Computed values

Formula; Space group; Case; Functional; Remark; Result
rhombohedral Cd2Hg2ZnS5; R3m; -; DFT (PBEsol); -; lowest optical phonon at the zone centre (negative if imaginary) 21.45 cm⁻¹
monoclinic Ca2SnPb3Te6; C2; -; r2SCAN meta-GGA; -; volume 33.9 Å³ per atom
orthorhombic Ag2POF5; Imm2; on the lattice of Ag2AsOF5; r2SCAN+D3(BJ); -; "mean electronic relative permittivity 2.208; long-wavelength refractive index (mean over directions) 1.486"
tetragonal BeZnSi2As4; I-42m; -; r2SCAN meta-GGA; -; mean electron effective mass 0.17 electron masses
trigonal RbCdGaBr6; P312; -; HSE06 hybrid DFT; -; calculated band gap 3.64 eV
triclinic AlPO3Se; P1; -; r2SCAN+rVV10; -; formation energy -2.19 eV per atom
trigonal Pb3Ge2Si; P3m1; -; DFT-LDA; without LO-TO splitting; highest zone-center phonon frequency 309 cm⁻¹
Rb2NaTiOF5; I4mm; -; SevenNet-l3i5+D3(BJ) (machine-learned potential); -; "elastic constant C44 25.62 GPa; highest zone-centre vibration of the computed cell 870.5 cm⁻¹; Poisson's ratio (Hill average) 0.267; longitudinal speed of sound in a polycrystal 4.474 km/s; transverse speed of sound in a polycrystal 2.524 km/s; elastic Debye temperature 334.8 K"
orthorhombic Ba2Co2RhAuB4; C222; -; PET-OMat-S (machine-learned potential); -; bulk modulus 88 GPa
rock-salt SrO; Fm-3m; -2.4% biaxial strain in the (110) plane; PET-OMAD-S (machine-learned potential); -; "energy relative to the unstrained cell 11.30 meV/atom; mean in-plane stress, positive in tension -4.641 GPa"
triclinic InFeF6; P-1; -0.5% uniaxial strain along [11-20]; r2SCAN+rVV10; -; volume 12.9 Å³ per atom
orthorhombic In3Al2P3As2; Imm2; +1% biaxial strain in the (001) plane; DFT (PBEsol); -; "energy relative to the unstrained cell 1.401 meV/atom; mean in-plane stress, positive in tension 0.916 GPa"